Simulation summary

r2SCAN+rVV10//rev-vdW-DF2 run on dissociation of adsorbed AlH₂Cl into AlH₂* and Cl* on Al-terminated Al₃Ta(110) (remark: this method puts whole depositions too far uphill) finished: reaction energy with each species adsorbed separately = 0.66 eV
optB88-vdW//rev-vdW-DF2 run on surface step CHCHCHCHCCHC* + O* → CCHCHCHCCHC* + OH* on the (111) face of iridium (remark: not checked against measurements) finished: reaction energy with each species adsorbed separately = 0.16 eV
rev-vdW-DF2 run on surface step HCOOH* + O* → HCOO* + OH* on the (110) face of molybdenum (remark: not checked against measurements) finished: reaction energy with each species adsorbed separately = -0.02 eV
r2SCAN+rVV10//rev-vdW-DF2 run on CH₂CHC(a) → CHCHC(a) + H(a) on the Si-terminated (111) face of TiSi₂, Strukturbericht C54 (remark: not checked against measurements) finished: reaction energy with each species adsorbed separately = 0.02 eV
RPBE//rev-vdW-DF2 run on CNH₂(a) → NH₂(a) + C(a), Mo₃Si(110), Si termination (remark: not checked against measurements) finished: reaction energy with each species adsorbed separately = 0.11 eV
rev-vdW-DF2 run on breakdown of CC(O)CHC(CF₃)O already adsorbed on ruthenium (0001) into CHC(CF₃)O* and CCO* (remark: not checked against measurements) finished: reaction energy with each species adsorbed separately = -0.41 eV
ωB97M-V//r2SCAN+rVV10 run on amorphous HfO2 with 6.7 OH per nm², reaction O-[C3H9Si]* + Hf(NMe2)4 → O-Hf(NMe2)3* + [C3H9Si]NMe2 (Hf(NMe2)4 = tetrakis(dimethylamido)hafnium) at a full inhibitor layer of hexamethyldisilazane (bound by SiMe3(NHSiMe3) + H* → SiC3H9* + SiC3H11N; 2.5 per nm²), 1.19 nm² cell (remark: not checked against measurements; one patch of a glass that a learned potential made; other bonds change too) finished: reaction energy with the products still adsorbed, referenced to the separated reactants = -0.47 eV, reaction energy from the separated reactants to the separated products = -0.28 eV
rev-vdW-DF2 run on the reaction CH3NCH2* → CH3NCH* + H* on Al-terminated γ-TiAl(110) (remark: not checked against measurements) finished: reaction energy with each species adsorbed separately = -0.46 eV
rev-vdW-DF2//r2SCAN+rVV10 run on bare Si(100), with buckled dimers (p(2×2)), etch step Cl2(g) → 2 Cl (each on 1 Si) (Cl2 breaking its Cl-Cl bond), 1.18 nm² cell (remark: not checked against measurements) finished: reaction energy relative to the separated reactants = -4.94 eV, reaction energy from the separated reactants to the product, at the best site found = -4.89 eV
HSE06-D3(BJ)//r2SCAN+rVV10 with a ωB97M-V cluster correction run on α-cristobalite SiO2(101) with 4.9 single silanols per nm², reaction O-SiH2I* + OH → O-SiH2(OH)* + I (ligand's substitution by a radical; following O-H* + SiH2I2 → O-SiH2I* + HI; the grafted Si is bonded to one O of the surface), 1.63 nm² cell (remark: not checked against measurements) finished: reaction energy from separated reactants to separated products = -2.21 eV, reaction energy ΔE, separated reactants → adsorbed products (before desorption) = -2.45 eV, energy cost of desorbing the gaseous product from the surface = 0.24 eV
r2SCAN+rVV10//rev-vdW-DF2 run on reaction SiCl* + H* → HCl* + Si* on Si-terminated tetragonal MoSi2(112) precovered with 14.5 O per nm², simulation cell of 1.24 nm² in the surface plane (remark: not checked against measurements; the surface itself rearranges; the layer rearranges into a higher form than its reference, and a lower one may exist; the layer has a lower arrangement that the search missed; may include a further rebuilding of the surface) finished: reaction energy with each species adsorbed separately = 2.57 eV
rev-vdW-DF2 run on Mo(NH₂)I₄* → Mo(NH)I₄* + H* on the Mo/N-terminated β-Mo₂N(001) surface (remark: this method puts whole depositions too far uphill; a pose with a barely broken bond is lower; close to its periodic image, so may depend on the cell's size) finished: reaction energy with each species adsorbed separately = 0.15 eV
RPBE//r2SCAN+rVV10 run on otherwise uncovered Si(001)-2×1 surface, one Ge atom buried just below the reacting site, reaction Cl* + H* → HCl(g) (recombinative desorption) at the two atoms of one dimer (Si-Cl and Si-H), 2.36 nm² slab cell (remark: not checked against measurements) finished: reaction energy to the separated products = 2.32 eV, E_rxn, adsorbed final state, no desorption = 2.41 eV, energy cost of desorbing the gaseous product from the surface = -0.08 eV
RPBE//rev-vdW-DF2 run on surface reaction RhF₆(ads) + AlH₃(ads) → RhF₅(ads) + AlH₃F(ads) on Al/Rh-terminated RhAl(110) (remark: this method puts whole depositions too far uphill) finished: reaction energy with each species adsorbed separately = -4.17 eV
optB88-vdW//rev-vdW-DF2 run on surface step CH₂CO* + O* → CHCO* + OH* on the (0001) face of cobalt (remark: not checked against measurements) finished: reaction energy with each species adsorbed separately = -0.15 eV
r2SCAN+rVV10 run on bilayer-stepped 4H-SiC(0001):H surface, reaction NH3(g) + H* → NH2* + H2(g) (exchange with a surface group; the two bonds swap partners) at a surface C atom at a step's edge, 2.62 nm² slab cell (remark: not checked against measurements) finished: reaction energy from separated reactants to separated products = 1.47 eV
optB88-vdW//rev-vdW-DF2 run on reaction TiCpCl* → Ti(Cp)* + Cl* on Al-terminated Al3Ti(110) (remark: this method puts whole depositions too far uphill) finished: reaction energy with each species adsorbed separately = 0.13 eV
optB88-vdW//rev-vdW-DF2 run on SiI₂OC(CH₃)(CHC(CH₃)(O))_ad → SiIOC(CH₃)(CHC(CH₃)(O))_ad + I_ad on RuSi(110) (CsCl prototype, Ru/Si termination) (remark: not checked against measurements) finished: reaction energy with each species adsorbed separately = -0.07 eV
RPBE//rev-vdW-DF2 run on *CH₂N → *CH₂ + *N over Rh(111) (remark: not checked against measurements) finished: reaction energy with each species adsorbed separately = 0.08 eV
r2SCAN+rVV10//rev-vdW-DF2 run on the reaction Ta(N(CH3)2)* + H* → Ta* + HN(CH3)2* on N-terminated ε-TaN(10-11) (remark: this method puts whole depositions too far uphill) finished: reaction energy with each species adsorbed separately = 1.39 eV
optB88-vdW//rev-vdW-DF2 run on splitting of adsorbed CO into C and O adatoms on Al/Sc-terminated Al₃Sc(111) (remark: not checked against measurements; an adsorbed atom has sunk below the surface) finished: reaction energy with each species adsorbed separately = -2.59 eV
RPBE//r2SCAN+rVV10 run on AlN(10-10), with one NH2 on each top Al and one H on each top N, etch step *NH + HBr(g) → Br (held as an anion, near the surface but with no covalent bond to it) + *NH-H (HBr splitting its H-Br bond), lateral cell area of 0.93 nm² (remark: not checked against measurements; other bonds change too) finished: reaction energy relative to the separated reactants = -1.03 eV
optB88-vdW//rev-vdW-DF2 run on the reaction Al(N(CH3)2)2* + CuI* → Al(N(CH3)2)2I* + Cu* on Al-terminated θ-CuAl2(001) (remark: this method puts whole depositions too far uphill; the surface itself rearranges) finished: reaction energy with each species adsorbed separately = -0.12 eV
RPBE//rev-vdW-DF2 run on reaction PH* → H* + P* on Ni/Si-terminated NiSi(010) (axes b < a < c) (remark: not checked against measurements) finished: reaction energy with each species adsorbed separately = -0.41 eV